DFT results

Crystal & Symmetry & Method & Remark & Formation energy [eV per atom] \\
\hline
CdIn2HfO6 (cadmium indium hafnium oxide) & R3, No. 146 & HSE06 & doubtful: it includes the strain energy of another functional's geometry & -2.07 \\
Mn2OsSi (manganese osmium silicide) & F-43m, No. 216 & r2SCAN & not the ground state; doubtful: the run may have ended in a false, metastable or unconverged electronic or spin state & -0.20 \\
Na2CuNbS4 & I-42m & PET-OMat-S (machine-learned potential) & - & -0.87 \\
AgVGe & P4/nmm & r2SCAN & - & 0.10 \\
SrHfIrAl & F-43m & PBEsol & - & -0.16 \\
intermetallic BaMgPt2Zn & I-4m2, No. 119 & r2SCAN & - & -0.77 \\
intermetallic ZnAu2Sn & Pm, No. 6 & WC & doubtful: it includes the strain energy of another functional's geometry & -0.06 \\
SnTaF6 (tin tantalum fluoride) & Fm-3m, No. 225 & PBEsol & - & -2.65 \\
AgGaSn2 & P4/mmm & WC & - & 0.03 \\
Cu1 In3 N2 S2 & P-4m2, No. 115 & MACE-MPA-0 (machine-learned potential) & - & -0.16 \\
Hf2As (hafnium arsenide) & I4/mmm, No. 139 & PBEsol & - & -0.60 \\
intermetallic BaLa2Pt & R3m, No. 160 & BEEF-vdW & - & -0.54 \\
C1 N2 Ti6 Zr3 & C2/m, No. 12 & LDA & - & -0.98 \\
SnSiGe3 & C2/m & PBEsol & - & 0.04 \\
Y2CS & R3m & PBEsol & - & -1.30 \\
Mg3Cd2HgTe6 (magnesium cadmium mercury telluride) & P3m1, No. 156 & r2SCAN+SOC & doubtful: it includes the strain energy of another functional's geometry & -0.75 \\